DFT results

Compound & Case & Method & Remark & log D (base 10, D in cm²/s) at 100 °C with E$_F$ pinned at the CBM and trapping in the -1 charge state & log D (base 10, D in cm²/s) at 200 °C with E$_F$ pinned at the CBM and trapping in the -1 charge state & log D (base 10, D in cm²/s) at 300 °C with E$_F$ pinned at the CBM and trapping in the -1 charge state & log D (base 10, D in cm²/s) at 400 °C with E$_F$ pinned at the CBM and trapping in the -1 charge state \\
\hline
interstitial H in amorphous InGaZnO4 of low density (4.75 g/cm³) & 168-atom sample no. 1 & HSE06 + transition-state theory with r2SCAN prefactors & a learned potential made the glass; the activation energy is too high, to judge by measurements & -16.1 & -13.1 & -11.2 & -9.8 \\